Computed values

bare monoclinic HfO2(-111), reaction AlMe2* → AlMe* + Me* (further dissociation; following AlMe3 → AlMe2* + Me*; the grafted Al is bonded to two O of the surface), 1.31 nm² cell; r2SCAN+rVV10; change in the cell's outward dipole (with the products adsorbed, from the surface before the step) 0.43 e Å
β-Si3N4(0001) (NH2: 6.0/nm², NH: 6.0/nm²), reaction N-AlMe(OiPr)* + N2H4 → N-Al(OiPr)(NHNH2)* + CH4 (co-reactant's ligand exchange; following N-H* + AlMe2(OiPr) → N-AlMe(OiPr)* + CH4; the grafted Al is bonded to one N and two NH2 of the surface), 1.50 nm² cell; r2SCAN+rVV10; change in the cell's outward dipole (after the step, with any gaseous product gone, from the surface before the step) 0.26 e Å
hydrogen-covered AlN(0001), neutral Y atom on Al's site, H on three top atoms in four, 1.00 nm² cell; r2SCAN+rVV10 (remark: includes a rearrangement of the surface); change in the cell's outward dipole (with Y in the top atomic layer (a covered site), from the slab with Y in the fifth atomic layer) 0.64 e Å; change in the cell's outward dipole (with Y in the top atomic layer (a threefold site), from the slab with Y in the fifth atomic layer) 0.60 e Å; change in the cell's outward dipole (with Y in the third atomic layer, from the slab with Y in the fifth atomic layer) 0.22 e Å
clean bixbyite-type In2O3(111), etch step *OH + *OH → *O + H2O(g) (H2O forming from OH and a neighbouring OH; once the site has reacted with 2 HBr), 1.78 nm² cell; r2SCAN+rVV10; change in the cell's outward dipole (at the transition state, from the surface before the step) -0.14 e Å; highest occupied level of the slab (after the step, with any gaseous product gone, relative to vacuum) -6.87 eV; lowest unoccupied level of the slab (after the step, with any gaseous product gone, relative to vacuum) -5.48 eV; change in the cell's outward dipole (after the step, with any gaseous product gone, from the surface before the step) -0.42 e Å
H-Ge(100) surface (2×1, 1 H on each dimer atom), etch step (*Ge)2GeI2 + HI(g) → (*Ge)GeI3 + *GeH (HI breaking the Ge-Ge back bond; once the site has reacted with 1 HI), 1.28 nm² cell; r2SCAN+rVV10; change in the cell's outward dipole (at the transition state, from the surface before the step) -0.32 e Å; Hirshfeld charge of the reacting I atom (at the transition state) -0.25 e; Hirshfeld charge of the reacting H atom (at the transition state) -0.06 e; change in the cell's outward dipole (with the products adsorbed, from the surface before the step) -0.16 e Å
H-capped 4H-SiC(11-20), neutral S atom on C's site, 1.07 nm² cell; r2SCAN+rVV10 (remark: the dopant has lost some of that site's bonds); change in the cell's outward dipole (with S in the top atomic layer, from the slab with S in the fifth atomic layer) 0.06 e Å; change in the cell's outward dipole (with S in the top atomic layer, without that site's H, from the slab with S in the fifth atomic layer) -0.11 e Å
H-Si(110) surface with each top Si atom singly terminated, etch step (*Si)Si(OH)3 + HF(g) → *SiH + SiF(OH)3(g) (HF breaking the last Si-Si back bond; once the site has reacted with 2 H2O), 1.25 nm² cell; r2SCAN+rVV10 (remark: may include the relief of strain in an etched pit); change in the cell's outward dipole (after the step, with any gaseous product gone, from the surface before the step) -0.08 e Å
H-covered 4H-SiC(11-20), reaction NH3(g) + H* → NH2* + H2(g) (exchange with a surface group; the two bonds swap partners) at a surface Si atom, 1.07 nm² cell; r2SCAN+rVV10; change in the cell's outward dipole (at the transition state, from the surface before the step) 0.27 e Å; change in the cell's outward dipole (after the step, with any gaseous product gone, from the surface before the step) 0.15 e Å